Simulation summary

PBEsol+U+V (U and V by linear response) run on tetragonal RuTaO4 (No. 109), element: Ru finished: highest PBEsol+U+V on-site magnetic moment = 0.61 μB
PBEsol+U+V (U and V by linear response) run on perovskite GdTiO3, element: Ti finished: highest PBEsol+U+V on-site magnetic moment = 6.77 μB
PBEsol+U+V (U and V by linear response) run on NdCrO3 (Pnma), element: Cr (remark: 4f moments left out) finished: highest PBEsol+U+V on-site magnetic moment = 2.45 μB
PBEsol+U+V (U and V by linear response) run on ZnVO3 (C2/c), element: V finished: highest PBEsol+U+V on-site magnetic moment = 0.81 μB